Calculated properties

Ba2HfTiN4 in P4mm / r²SCAN / rms atomic displacement of barium per Cartesian direction at 0 K: 0.038 Å / rms atomic displacement of hafnium per Cartesian direction at 0 K: 0.027 Å / rms atomic displacement of titanium per Cartesian direction at 0 K: 0.037 Å / rms atomic displacement of nitrogen per Cartesian direction at 0 K: 0.059 Å
Ca3AsP in P21/c, #14, at 300 K / r2SCAN+rVV10 / median MFP of heat-carrying phonons: 21 nm / median group velocity of heat-carrying phonons: 2.6 km/s / κ-weighted median phonon relaxation time: 7.7 ps
ZnIn2SnO6 in R3, #146, holes / r2SCAN + SOC / peak thermoelectric power factor per relaxation time at room temperature: 22 ×10¹⁰ W/(m K² s) / peak thermoelectric power factor per relaxation time at 600 K: 30 ×10¹⁰ W/(m K² s) / peak thermoelectric power factor per relaxation time at 900 K: 32 ×10¹⁰ W/(m K² s)
Li2VO2(PO4) in Pna21 / r²SCAN / mass-specific isochoric heat capacity at 298 K: 0.877 kJ/(kg K)
BiCrSe3 in P21/m, #11, at 600 K / r2SCAN+rVV10 / median group velocity of heat-carrying phonons along the direction of highest thermal conductivity: 1.5 km/s / median relaxation time τ of the heat carriers in the direction of maximum thermal conductivity: 14 ps
ordered Cd0.8Zn0.2Se in R3m, #160, at 300 K / r2SCAN+rVV10 / phononic part of the thermal conductivity: 3.9 W/m·K / lattice thermal conductivity without isotope scattering: 4.0 W/m·K / κ_lat (grain size 100 nm): 2.3 W/m·K / lattice component of thermal diffusivity: 2.7 mm²/s / CV/V: 1.47 MJ/(m³ K) / anharmonic phonon line width in % of frequency (heat-capacity-weighted average): 2.3
MgGaON in Pca21, #29 / r²SCAN / frequency of the strongest IR mode: 460 1/cm / IR intensity of the most intense mode: 450 km/mol / total integrated IR intensity: 2804 km/mol / highest polar LO phonon frequency: 748 1/cm
thallium acetylacetonate (C5H7O2Tl) in Iba2, #45, holes / r2SCAN + SOC (remark: The holes are so heavy that they may hop rather than move in bands, which the calculation assumes) / S (600 K, doping 1e+18 cm⁻³): 815 μV/K / S (600 K, doping 1e+19 cm⁻³): 616 μV/K / S (600 K, doping 1e+20 cm⁻³): 418 μV/K / S (600 K, doping 1e+21 cm⁻³): 218 μV/K